Calculated properties

amorphous lanthanum tantalum barium oxide (La₀.₅₇Ta₀.₃₇Ba₀.₀₆O₁.₈₄) by r2SCAN with HSE06's shift (remark: a learned potential made the glass) -> calculated Tauc gap 5.111 eV, refractive index at 633 nm 2.062
amorphous titanium barium germanium silicon oxide (Ti₀.₅₁Ba₀.₃Ge₀.₁₁Si₀.₀₈O₁.₇) by r2SCAN with HSE06's shift (remark: a learned potential made the glass) -> calculated Tauc gap 4.431 eV, refractive index at 633 nm 1.982
amorphous tantalum silicon titanium gallium oxide (Ta₀.₆₈Si₀.₁₃Ti₀.₁₃Ga₀.₀₆O₂.₃₁) by r2SCAN with HSE06's shift (remark: a learned potential made the glass) -> calculated Tauc gap 4.597 eV, refractive index at 633 nm 2.015
amorphous lanthanum zirconium oxide (La₀.₇₈Zr₀.₂₂O₁.₆₁) by r2SCAN with HSE06's shift (remark: a learned potential made the glass) -> calculated Tauc gap 5.050 eV, refractive index at 633 nm 2.085
amorphous Se-Ge-As (34 at.% Ge and 20 at.% As, balance Se) by r2SCAN with HSE06's shift (remark: a learned potential made the glass; this method failed a lab check: Tauc gap, between like materials) -> calculated Tauc gap 1.080 eV
amorphous Ta57Hf23Nb20 oxide by r2SCAN with HSE06's shift (remark: a learned potential made the glass) -> calculated Tauc gap 4.303 eV, refractive index at 633 nm 2.149
amorphous silicon phosphorus aluminum oxide (Si₀.₆₄P₀.₂₃Al₀.₁₃O₂.₀₅) by r2SCAN with HSE06's shift (remark: a learned potential made the glass) -> calculated Tauc gap 7.369 eV, refractive index at 633 nm 1.485